{"formula": "Li5HfNAs2", "sg": "P4/mmm", "xc": "GGA-PBEsol", "average volume per atom [Å³ per atom]": 14.6}
{"formula": "Au2ZnSiS4", "sg": "I-42m", "xc": "PET-MAD-S 1.6 (machine-learned potential)", "average volume per atom [Å³ per atom]": 20.3}
{"formula": "Al2NP", "sg": "P3m1", "case": "(11-20) biaxial strain, ε = +2%", "xc": "GGA-PBE", "average volume per atom [Å³ per atom]": 15.6}
{"formula": "Sc2TaNbO8", "sg": "C2", "xc": "GGA-PBEsol", "average volume per atom [Å³ per atom]": 11.6}
{"formula": "TiPtSe2Te2", "sg": "Pm", "xc": "PBE+D3(BJ)", "average volume per atom [Å³ per atom]": 22.7}
{"formula": "Sn3Si5", "sg": "P3m1", "xc": "GFN1-xTB (tight binding)", "average volume per atom [Å³ per atom]": 25.5}
{"formula": "ZrTi2Si2Ge", "sg": "Cmmm", "case": "at 5 GPa", "xc": "GGA-PBEsol", "average volume per atom [Å³ per atom]": 15.2}
{"formula": "double perovskite K2AgSbCl6", "xc": "GGA-PBEsol", "average volume per atom [Å³ per atom]": 28.7}